Computed values

Calculations on Cl_O in a-InGaZnO₄ (cooling rate 3 K/ps) (3-fold O site, pre-defect bonds to Ga of 1.89/1.89/1.92 Å) with r²SCAN (remark: a learned potential made the glass; not checked against measurements; one site in one model; includes a lasting rearrangement of the glass) yield a ΔE for filling V_O with ½Cl₂ (q = 0 → +1, E_F = E_CBM, negative if favorable) of -2.48 eV and a ΔE for filling V_O with ½Cl₂ (q = +2 → +1, E_F = E_CBM, negative if favorable) of -0.57 eV.
Calculations on fluorine incorporated in place of oxygen in an amorphous Ga-Zn-O network (Ga-to-Zn ratio of 1 to 1) (at an O site with original bond lengths of 1.83 and 1.84 Å (Ga–O) and 1.98 Å (Zn–O)) with HSE06 (relaxed in HSE06) (remark: a learned potential made the glass; not checked against measurements; one site in one model) yield a ΔE for filling V_O with ½F₂ (q = 0 → +1, E_F = E_CBM, negative if favorable) of -3.58 eV and a ΔE for filling V_O with ½F₂ (q = +2 → +1, E_F = E_CBM, negative if favorable) of -5.59 eV.
With HSE06 (relaxed in HSE06), we obtain for N_O in amorphous In-Ga-Zn-O (In:Ga:Zn = 1:2:1) (at an O site with original bond lengths of 1.82 and 1.90 Å (Ga–O) and 2.20 Å (In–O)) (remark: a learned potential made the glass; not checked against measurements, and a related check on crystals missed; one site in one model) a ΔE for filling V_O with ½N₂ (q = 0 → -1, E_F = E_CBM, negative if favorable) of 0.03 eV and a ΔE for filling V_O with ½N₂ (q = +2 → -1, E_F = E_CBM, negative if favorable) of -0.03 eV.
Calculations on N on O's site in amorphous In-Ga-Zn oxide (In:Ga:Zn = 2:3:1) (at an O site originally bonded to Ga at 1.83 Å, Ga at 1.87 Å, In at 2.16 Å) with HSE06 (remark: a learned potential made the glass; not checked against measurements, and a related check on crystals missed; one site in one model) yield a ΔE for filling V_O with ½N₂ (q = 0 → -1, E_F = E_CBM, negative if favorable) of -0.23 eV and a ΔE for filling V_O with ½N₂ (q = +2 → -1, E_F = E_CBM, negative if favorable) of -0.23 eV.
Calculations on F on O's site in amorphous In-Ga-Zn oxide (In:Ga:Zn = 1:3:6) (at an O site originally bonded to Ga at 1.83 Å, Zn at 1.94 Å, Zn at 1.94 Å, Zn at 2.40 Å) with HSE06 (relaxed in HSE06) (remark: a learned potential made the glass; not checked against measurements; one site in one model) yield a ΔE for filling V_O with ½F₂ (q = 0 → +1, E_F = E_CBM, negative if favorable) of -3.92 eV and a ΔE for filling V_O with ½F₂ (q = +2 → +1, E_F = E_CBM, negative if favorable) of -4.51 eV.
With HSE06, we obtain for F on O's site in amorphous In2O3 (at an O site originally bonded to In at 2.12 Å, In at 2.12 Å, In at 2.18 Å, In at 2.25 Å) (remark: a learned potential made the glass; not checked against measurements; one site in one model) a ΔE for filling V_O with ½F₂ (q = 0 → +1, E_F = E_CBM, negative if favorable) of -4.87 eV and a ΔE for filling V_O with ½F₂ (q = +2 → +1, E_F = E_CBM, negative if favorable) of -4.16 eV.
Calculations on nitrogen incorporated in place of oxygen in an amorphous In-Ga-O network (In-to-Ga ratio of 1 to 5) (3-fold O site, pre-defect bonds to Ga of 1.80/1.85/1.95 Å) with HSE06 (remark: a learned potential made the glass; not checked against measurements, and a related check on crystals missed; one site in one model) yield a ΔE for filling V_O with ½N₂ (q = 0 → -1, E_F = E_CBM, negative if favorable) of 0.30 eV and a ΔE for filling V_O with ½N₂ (q = +2 → -1, E_F = E_CBM, negative if favorable) of -1.65 eV.
With HISS, we obtain for F on O's site in amorphous In-Ga oxide (In:Ga = 1:2) (at an O site originally bonded to Ga at 1.90 Å, Ga at 1.90 Å, Ga at 1.97 Å, In at 2.54 Å) (remark: a learned potential made the glass; not checked against measurements; one site in one model) a ΔE for filling V_O with ½F₂ (q = 0 → +1, E_F = E_CBM, negative if favorable) of -4.60 eV and a ΔE for filling V_O with ½F₂ (q = +2 → +1, E_F = E_CBM, negative if favorable) of -5.40 eV.
With DD-PBE0, we obtain for fluorine incorporated in place of oxygen in an amorphous In-Ga-O network (In-to-Ga ratio of 1 to 1) (fourfold oxygen site, bonds of 1.89, 1.92 and 2.20 Å to Ga and 2.16 Å to In before defect formation) (remark: a learned potential made the glass; not checked against measurements; one site in one model) a ΔE for filling V_O with ½F₂ (q = 0 → +1, E_F = E_CBM, negative if favorable) of -3.88 eV and a ΔE for filling V_O with ½F₂ (q = +2 → +1, E_F = E_CBM, negative if favorable) of -4.44 eV.
Calculations on N on O's site in amorphous In-Ga-Zn oxide (In:Ga:Zn = 3:2:1) (at an O site originally bonded to Zn at 2.01 Å, In at 2.04 Å, In at 2.10 Å) with HSE06 (remark: a learned potential made the glass; not checked against measurements, and a related check on crystals missed; one site in one model) yield a ΔE for filling V_O with ½N₂ (q = 0 → -1, E_F = E_CBM, negative if favorable) of 1.01 eV and a ΔE for filling V_O with ½N₂ (q = +2 → -1, E_F = E_CBM, negative if favorable) of 1.10 eV.
Calculations on chlorine incorporated in place of oxygen in an amorphous In-Zn-O network (In-to-Zn ratio of 1 to 3) (O site originally coordinated by four Zn atoms at 1.92, 1.96, 1.99 and 2.02 Å) with r²SCAN (remark: a learned potential made the glass; not checked against measurements; one site in one model; includes a lasting rearrangement of the glass) yield a ΔE for filling V_O with ½Cl₂ (q = 0 → +1, E_F = E_CBM, negative if favorable) of -2.99 eV and a ΔE for filling V_O with ½Cl₂ (q = +2 → +1, E_F = E_CBM, negative if favorable) of -1.89 eV.
Calculations on N on O's site in amorphous In-Ga-Zn oxide (In:Ga:Zn = 10:1:1) (at an O site originally bonded to Zn at 2.03 Å, In at 2.13 Å, In at 2.16 Å, In at 2.37 Å) with HISS (remark: a learned potential made the glass; not checked against measurements, and a related check on crystals missed; one site in one model) yield a ΔE for filling V_O with ½N₂ (q = 0 → -1, E_F = E_CBM, negative if favorable) of 0.37 eV and a ΔE for filling V_O with ½N₂ (q = +2 → -1, E_F = E_CBM, negative if favorable) of 0.38 eV.
With r²SCAN, we obtain for nitrogen incorporated in place of oxygen in an amorphous In-Ga-O network (In-to-Ga ratio of 3 to 1) (mean value over the sites) (remark: a learned potential made the glass; not checked against measurements, and a related check on crystals missed) a ΔE for filling V_O with ½N₂ (q = +2 → -1, E_F = E_CBM, negative if favorable) of 1.54 eV.
With DD-PBE0, we obtain for nitrogen incorporated in place of oxygen in an amorphous In-Zn-O network (In-to-Zn ratio of 1 to 1) (O site coordinated by two Zn (1.95, 2.08 Å) and two In (2.07, 2.14 Å) in the pristine host) (remark: a learned potential made the glass; not checked against measurements, and a related check on crystals missed; one site in one model) a ΔE for filling V_O with ½N₂ (q = 0 → -1, E_F = E_CBM, negative if favorable) of 0.46 eV and a ΔE for filling V_O with ½N₂ (q = +2 → -1, E_F = E_CBM, negative if favorable) of -0.26 eV.
With HSE06, we obtain for F_O in amorphous In-Ga-Zn-O (In:Ga:Zn = 3:1:2) (mean value over the sites) (remark: a learned potential made the glass; not checked against measurements; the sites that gave a value needn't be typical) a ΔE for filling V_O with ½F₂ (q = 0 → +1, E_F = E_CBM, negative if favorable) of -4.36 eV and a ΔE for filling V_O with ½F₂ (q = +2 → +1, E_F = E_CBM, negative if favorable) of -4.27 eV.
Calculations on chlorine incorporated in place of oxygen in an amorphous Ga-Zn-O network (Ga-to-Zn ratio of 2 to 1) (3-fold O site, pre-defect bonds to Ga of 1.87/1.90/1.94 Å) with HSE06 (relaxed in HSE06) (remark: a learned potential made the glass; not checked against measurements; one site in one model) yield a ΔE for filling V_O with ½Cl₂ (q = 0 → +1, E_F = E_CBM, negative if favorable) of -1.18 eV and a ΔE for filling V_O with ½Cl₂ (q = +2 → +1, E_F = E_CBM, negative if favorable) of -2.53 eV.
With DD-PBE0, we obtain for nitrogen incorporated in place of oxygen in an amorphous In-Zn-O network (In-to-Zn ratio of 1 to 2) (site: O, original bond lengths: O–Zn 2.02 and 2.04 Å, O–In 2.09 and 2.16 Å) (remark: a learned potential made the glass; not checked against measurements, and a related check on crystals missed; one site in one model) a ΔE for filling V_O with ½N₂ (q = 0 → -1, E_F = E_CBM, negative if favorable) of 0.94 eV and a ΔE for filling V_O with ½N₂ (q = +2 → -1, E_F = E_CBM, negative if favorable) of 0.88 eV.
Calculations on nitrogen incorporated in place of oxygen in an amorphous In-Zn-O network (In-to-Zn ratio of 2 to 1) (3-fold O site, pre-defect bonds to In of 2.04/2.05/2.11 Å) with HSE06 (remark: a learned potential made the glass; not checked against measurements, and a related check on crystals missed; one site in one model) yield a ΔE for filling V_O with ½N₂ (q = 0 → -1, E_F = E_CBM, negative if favorable) of 1.55 eV and a ΔE for filling V_O with ½N₂ (q = +2 → -1, E_F = E_CBM, negative if favorable) of 1.73 eV.
With HSE06 (relaxed in HSE06), we obtain for N_O in amorphous In-Ga-Zn-O (In:Ga:Zn = 1:1:4) (O site, original bond lengths 1.82 Å (Ga), 1.89 Å (Zn), 1.92 Å (Zn)) (remark: a learned potential made the glass; not checked against measurements, and a related check on crystals missed; one site in one model) a ΔE for filling V_O with ½N₂ (q = 0 → -1, E_F = E_CBM, negative if favorable) of 0.73 eV and a ΔE for filling V_O with ½N₂ (q = +2 → -1, E_F = E_CBM, negative if favorable) of 0.03 eV.
With DD-PBE0, we obtain for F_O in amorphous In-Ga-Zn-O (In:Ga:Zn = 2:1:1) (O site originally coordinated by four In atoms at 2.10, 2.17, 2.19 and 2.38 Å) (remark: a learned potential made the glass; not checked against measurements; one site in one model) a ΔE for filling V_O with ½F₂ (q = 0 → +1, E_F = E_CBM, negative if favorable) of -3.93 eV and a ΔE for filling V_O with ½F₂ (q = +2 → +1, E_F = E_CBM, negative if favorable) of -5.40 eV.
With HISS, we obtain for Cl on O's site in amorphous In-Ga-Zn oxide (In:Ga:Zn = 1:3:2) (at an O site originally bonded to Ga at 1.79 Å, Zn at 1.94 Å, Zn at 2.10 Å, In at 2.41 Å) (remark: a learned potential made the glass; not checked against measurements; one site in one model) a ΔE for filling V_O with ½Cl₂ (q = 0 → +1, E_F = E_CBM, negative if favorable) of -0.27 eV and a ΔE for filling V_O with ½Cl₂ (q = +2 → +1, E_F = E_CBM, negative if favorable) of -2.60 eV.
With HSE06, we obtain for N_O in amorphous In-Ga-Zn-O (In:Ga:Zn = 2:1:3) (O site, original bond lengths 1.78 Å (Ga), 1.88 Å (Zn), 1.97 Å (Zn)) (remark: a learned potential made the glass; not checked against measurements, and a related check on crystals missed; one site in one model) a ΔE for filling V_O with ½N₂ (q = 0 → -1, E_F = E_CBM, negative if favorable) of 1.02 eV and a ΔE for filling V_O with ½N₂ (q = +2 → -1, E_F = E_CBM, negative if favorable) of 0.73 eV.
Calculations on F_O in amorphous In-Ga-Zn-O (In:Ga:Zn = 5:1:3) (O site, original bond lengths 1.85 Å (Ga), 1.94 Å (Zn), 1.95 Å (Zn)) with HSE06 (relaxed in HSE06) (remark: a learned potential made the glass; not checked against measurements; one site in one model) yield a ΔE for filling V_O with ½F₂ (q = 0 → +1, E_F = E_CBM, negative if favorable) of -4.48 eV and a ΔE for filling V_O with ½F₂ (q = +2 → +1, E_F = E_CBM, negative if favorable) of -4.30 eV.
Calculations on F on O's site in amorphous In-Ga-Zn oxide (In:Ga:Zn = 2:1:2) (at an O site originally bonded to Zn at 1.93 Å, Zn at 1.93 Å, In at 2.16 Å, In at 2.22 Å) with HISS (remark: a learned potential made the glass; not checked against measurements; one site in one model) yield a ΔE for filling V_O with ½F₂ (q = 0 → +1, E_F = E_CBM, negative if favorable) of -4.69 eV and a ΔE for filling V_O with ½F₂ (q = +2 → +1, E_F = E_CBM, negative if favorable) of -5.84 eV.